Calculated properties

nitrogen-incorporated SiO₂ on Si(001), Si dangling bond (backed by three Si, a model of the Pb1 centre) near the interface, 0.6 angstroms inside the silicon from interface 2; HSE06 (remark: one site in one model); net spin moment (charge state -1) 0.00 μB; length of the Si atom's shortest bond, to Si (charge state -1) 2.344 Å; intrinsic atomic orbital (IAO) charge of the Si atom (charge state -1) -0.37 e
Al_Ga with added F near the a-Al₂O₃/a-InGaZnO₄ interface, depth in a-InGaZnO₄ = 0.4 Å, relative to interface 1; HSE06 (remark: one site in one model); net spin moment (charge state +2) 1 μB; largest Hirshfeld spin of one atom, on O (charge state +2) 0.53 μB
O vacancy close to the interface between Al₂O₃ and 4H-SiC(0001), 0.5 Å into the amorphous Al2O3 from interface 2, the C face, (000-1), of 4H-SiC against Al2O3, at a site bonded to 1 Al + 1 C; HSE06 (remark: one site in one model; the carrier is trapped on other atoms nearby); net spin moment (charge state -1) 1 μB; shortest distance across the vacancy, C-Al (charge state -1) 2.23 Å; largest Hirshfeld spin of one atom, on C (charge state -1) 0.55 μB
interstitial carbon near the interfaces of SiO₂ on the polar basal faces of 4H-SiC, 0.6 Å into the amorphous SiO2 from interface 2, the C face, (000-1), of 4H-SiC against SiO2, bonded to 1 C + 2 O at charge +2, bonded to 1 C + 1 H + 1 O + 1 Si at charge -2; HSE06 (remark: one site in one model); net spin moment (charge state +2) 0.00 μB; length of the C atom's shortest bond, to O (charge state +2) 1.285 Å; intrinsic atomic orbital (IAO) charge of the C atom (charge state +2) 0.56 e